Computed values

α-quartz SiO2(0001) with 9.7 geminal silanols per nm², etch step (*O)Si(OH)3 + H2O(g) + H2O(g) → *OH + H2O(g) + Si(OH)4(g) (H2O breaking the last Si-O back bond, with a second H2O as the proton's relay; once the site has reacted with 1 H2O), 1.44 nm² cell by transition-state theory on rev-vdW-DF2//r2SCAN+rVV10 (remark: r2SCAN+rVV10 missed its lab check on barriers; a higher saddle may lie on the way; the products lie above the transition state) -> log10 of the rate constant in s⁻¹ for reaction from the adsorbed state at 25 °C -23.3, log10 of the rate constant in s⁻¹ for reaction from the adsorbed state at 250 °C -8.5, log10 of the rate constant in s⁻¹ for reaction from the adsorbed state at 600 °C -0.7
hydrogen-passivated silicon (110) surface outside the reaction site, reaction SiHCl3(g) → SiCl3* + H* (dissociative adsorption) at two bonded surface atoms (bare Si and bare Si), in-plane supercell area 1.25 nm² by transition-state theory on r2SCAN+rVV10 (remark: this method missed its lab check on barriers) -> log10 of the rate constant in s⁻¹ from the adsorbed state at 800 °C 9.2, log10 of the rate constant in s⁻¹ from the adsorbed state at 1000 °C 9.6
otherwise clean Si(001)-2×1, with its top layer of Ge, reaction SiH2CH3* → SiH(CH3)* + H* (decomposition of an adsorbed fragment; the group's H moves to a surface Ge atom that is three or more bonds from its site, and its Si atom bonds to a surface Ge atom that is two bonds from its site) at the two atoms of one dimer (Ge-SiH2CH3 and Ge-H), 2.36 nm² cell by transition-state theory on r2SCAN+rVV10 (remark: this method missed its lab check on barriers; a state with two lone dangling bonds may have a lower, spin-polarized form; the saddle may be that of another motion) -> log10 of the rate constant in s⁻¹ at 400 °C 1.9, log10 of the rate constant in s⁻¹ at 600 °C 4.4, log10 of the rate constant in s⁻¹ at 800 °C 5.9, log10 of the rate constant in s⁻¹ at 1000 °C 7.0
bare Ru(0001) facet, reaction aniline → NHPh* + H* (dissociative adsorption), in-plane supercell area 1.01 nm² by transition-state theory on r2SCAN+rVV10 (remark: this method missed its lab check on barriers) -> log10 of the rate constant in s⁻¹ from the adsorbed state at 100 °C 3.0, log10 of the rate constant in s⁻¹ from the adsorbed state at 200 °C 5.1, log10 of the rate constant in s⁻¹ from the adsorbed state at 300 °C 6.5, log10 of the rate constant in s⁻¹ from the adsorbed state at 400 °C 7.6
hydroxylated monoclinic ZrO₂(001) with 7.5 bridging OH/nm², reaction O-H* + Zr(NEtMe)4 → O-Zr(NEtMe)3* + HNEtMe (first ligand exchange), in-plane supercell area 1.07 nm² by transition-state theory on ωB97M-V//r2SCAN+rVV10 (remark: r2SCAN+rVV10 missed its lab check on barriers; crowded by its periodic images; the products lie above the transition state) -> log10 of the rate constant in s⁻¹ from the adsorbed state at 100 °C 11.9, log10 of the rate constant in s⁻¹ from the adsorbed state at 200 °C 12.1
2×1 (001) face of Si with hydrogen on the spectator sites and one dimer made up of the first atom and one C atom, reaction Cl* + H* → HCl(g) (recombinative desorption) at neighbouring atoms of two dimers in one row (Si-Cl and Si-H), in-plane supercell area 2.36 nm² by transition-state theory on RPBE//r2SCAN+rVV10 (remark: r2SCAN+rVV10 missed its lab check on barriers; a state with two lone dangling bonds may have a lower, spin-polarized form; the saddle may be that of another motion) -> log10 of the rate constant in s⁻¹ at 400 °C -6.5, log10 of the rate constant in s⁻¹ at 600 °C -1.6, log10 of the rate constant in s⁻¹ at 800 °C 1.6, log10 of the rate constant in s⁻¹ at 1000 °C 3.7
Pt(111) with 8.4×10¹⁴ cm⁻² O adsorbed on the terrace, etch step *PtO + *O → PtO2(g) (the Pt is an adatom, and takes O from the terrace), 1.07 nm² slab cell by transition-state theory on rev-vdW-DF2//r2SCAN+rVV10 (remark: not checked against measurements; the products lie above the transition state; the saddle may be that of another motion) -> log10 of the rate constant for crossing the barrier (in s⁻¹) at 25 °C 5.9, log10 of the rate constant for crossing the barrier (in s⁻¹) at 250 °C 9.0, log10 of the rate constant for crossing the barrier (in s⁻¹) at 600 °C 10.6
anatase TiO₂(101) without adsorbates, etch step *OH + *OH → *O + H2O(g) (H2O forming from OH and a neighbouring OH; once the site has reacted with 2 HF), 1.16 nm² slab cell by transition-state theory on r2SCAN+rVV10 (remark: not checked against measurements; the initial surface may have a lower form; the products lie above the transition state) -> log10 of the rate constant for crossing the barrier (in s⁻¹) at 25 °C 2.6, log10 of the rate constant for crossing the barrier (in s⁻¹) at 250 °C 6.6, log10 of the rate constant for crossing the barrier (in s⁻¹) at 600 °C 8.8
otherwise H-covered Ge(110), reaction SiH3* + H* → SiH2* + H2(g) (elimination from an adsorbed fragment; the group's H leaves with the other site's H) at two bonded surface atoms (Ge-SiH3 and Ge-H), 1.36 nm² cell by transition-state theory on rev-vdW-DF2//r2SCAN+rVV10 (remark: not checked against measurements) -> log10 of the rate constant in s⁻¹ at 300 °C -3.1, log10 of the rate constant in s⁻¹ at 400 °C -0.7, log10 of the rate constant in s⁻¹ at 500 °C 1.0
clean Si(001)-(2×1) with one subsurface Ga atom just below the reaction site, reaction SiH3CH3(g) → SiH2CH3* + H* (dissociative adsorption) at the two atoms of one dimer (bare Si and bare Si), in-plane supercell area 2.36 nm² by transition-state theory on HSE06-D3(BJ)//r2SCAN+rVV10 (remark: r2SCAN+rVV10 missed its lab check on barriers) -> log10 of the rate constant in s⁻¹ from the adsorbed state at 800 °C 10.4, log10 of the rate constant in s⁻¹ from the adsorbed state at 1000 °C 10.7
bare a-HfO₂ slab, etch step *OH + *OH → *O + H2O(g) (H2O forming from OH and a neighbouring OH; once the site has reacted with 2 HBr), 1.19 nm² slab cell by transition-state theory on r2SCAN+rVV10 (remark: not checked against measurements; one patch of a glass that a learned potential made; the initial surface may have a lower form; the products lie above the transition state) -> log10 of the rate constant for crossing the barrier (in s⁻¹) at 25 °C -7.3, log10 of the rate constant for crossing the barrier (in s⁻¹) at 250 °C 1.4, log10 of the rate constant for crossing the barrier (in s⁻¹) at 600 °C 6.0
bare Mo(110) facet, reaction F* + H* → HF (ligand's removal by adsorbed hydrogen; following HF → F* + H*), in-plane supercell area 1.12 nm² by transition-state theory on r2SCAN+rVV10 (remark: not checked against measurements; the products lie above the transition state) -> log10 of the rate constant in s⁻¹ at 100 °C -12.8, log10 of the rate constant in s⁻¹ at 200 °C -7.1, log10 of the rate constant in s⁻¹ at 300 °C -3.5, log10 of the rate constant in s⁻¹ at 400 °C -0.9
amorphous InGaZnO₄ with a surface OH concentration of 6.9 per nm², reaction O-AlCl2* + H2O → O-AlCl(OH)* + HCl (co-reactant's ligand exchange; following O-H* + AlCl3 → O-AlCl2* + HCl; the grafted Al is bonded to one O and one OH of the surface), in-plane supercell area 1.16 nm² by transition-state theory on RPBE//r2SCAN+rVV10 (remark: r2SCAN+rVV10 missed its lab check on barriers; a higher saddle may lie on the way; one patch of a glass that a learned potential made; the barrier may be largely the molecule's release from another site; the products lie above the transition state) -> log10 of the rate constant in s⁻¹ from the adsorbed state at 300 °C 5.2, log10 of the rate constant in s⁻¹ from the adsorbed state at 400 °C 6.3
Al(111) with 3.6×10¹⁴ cm⁻² H adsorbed on the terrace, etch step *AlH + *H → AlH2(g) (the Al is an adatom, and takes H from the terrace), 1.10 nm² slab cell by transition-state theory on rev-vdW-DF2//r2SCAN+rVV10 (remark: not checked against measurements; the products lie above the transition state) -> log10 k_forward (s⁻¹) from the initial state, 25 °C 11.7
Ti(0001) with 3.4×10¹⁴ cm⁻² F adsorbed on the terrace, etch step *TiF2 + *F → TiF3(g) (the Ti is an adatom, and takes F from the terrace), 1.19 nm² slab cell by transition-state theory on RPBE//r2SCAN+rVV10 (remark: not checked against measurements; a higher saddle may lie on the way; its electronic state is in doubt; r2SCAN+rVV10's magnetism here may be an artefact; the products lie above the transition state; the saddle may be that of another motion) -> log10 of the rate constant for crossing the barrier (in s⁻¹) at 25 °C 6.2, log10 of the rate constant for crossing the barrier (in s⁻¹) at 250 °C 9.2, log10 of the rate constant for crossing the barrier (in s⁻¹) at 600 °C 10.9
β-Si3N4(0001) with 6.0 NH2 and 6.0 NH per nm², reaction Hf-N-H* + BCl3 → Hf-N-BCl2* + HCl (next cycle's ligand exchange; following N-H* + HfCl4 → N-HfCl3* + HCl and then N-HfCl3* + NH3 → N-HfCl2(NH2)* + HCl and then N-HfCl2(NH2)* + NH3 → N-HfCl(NH2)2* + HCl and then N-HfCl(NH2)2* + NH3 → N-Hf(NH2)3* + HCl; the grafted Hf is bonded to one N and two NH2 of the surface), 1.50 nm² cell by transition-state theory on ωB97M-V//r2SCAN+rVV10 (remark: r2SCAN+rVV10 missed its lab check on barriers; the products lie above the transition state) -> log10 of the rate constant in s⁻¹ from an intermediate at 100 °C 4.7, log10 of the rate constant in s⁻¹ from an intermediate at 200 °C 6.7, log10 of the rate constant in s⁻¹ from an intermediate at 300 °C 8.0, log10 of the rate constant in s⁻¹ from an intermediate at 400 °C 8.9
α-phase Al₂O₃(0001) surface after hydroxylation, with an areal density of bridging OH of 15.3 nm⁻², reaction (O)2AlMe* + H2O → (O)2Al(OH)* + CH4 (co-reactant's ligand exchange; following O-H* + AlMe3 → O-AlMe2* + CH4 and then O-H* + O-AlMe2* → (O)2AlMe* + CH4; the grafted Al is bonded to one Al, two O and one OH of the surface), in-plane supercell area 1.37 nm² by transition-state theory on rev-vdW-DF2//r2SCAN+rVV10 (remark: r2SCAN+rVV10 missed its lab check on barriers; a higher saddle may lie on the way) -> log10 of the rate constant in s⁻¹ from the adsorbed state at 300 °C 1.5, log10 of the rate constant in s⁻¹ from the adsorbed state at 400 °C 3.0
clean InN(10-10), reaction Ge (adatom) + In (top layer) → Ge (top layer) + In (adatom) (an adatom's exchange into the top layer), 1.61 nm² cell by transition-state theory on RPBE//r2SCAN+rVV10 (remark: not checked against measurements) -> log10 of the rate constant in s⁻¹ at 400 °C 6.9, log10 of the rate constant in s⁻¹ at 550 °C 7.9, log10 of the rate constant in s⁻¹ at 700 °C 8.5